PET-OMAD-S (machine-learned potential) run on Ga7NSb6 (I-4m2), on the lattice of Ga7NAs6 finished: lowest zone-center optical phonon frequency (negative if imaginary) = -43.25 cm^-1
DFT-PBEsol run on monoclinic AgAl5 (P2/m) finished: cell volume per atom = 16.3 Å³ per atom
PET-MAD-S 1.6 (machine-learned potential) run on orthorhombic Li3Rh6Si2Ge (Immm) finished: bulk modulus = 178 GPa
DFT-PBEsol run on cubic Sr2AgAs (Fm-3m) finished: cell volume per atom = 27.1 Å³ per atom